compound; space group; functional; result
NaLi11Cu6Sn6; P3m1; r2SCAN+rVV10; formation energy per atom -0.29 eV atom⁻¹
cubic HfO8W2; -; hybrid DFT (HSE06); calculated E_g 5.46 eV